{"compound": "Rb3TaO4", "space_group": "Cmc21", "method": "r2SCAN, on the structure from r2SCAN+rVV10", "electronic permittivity in r2SCAN": 2.58}
{"compound": "Li₂KBO₃", "space_group": "Amm2", "method": "r2SCAN, on the structure from PBEsol", "electronic permittivity in r2SCAN": 2.16}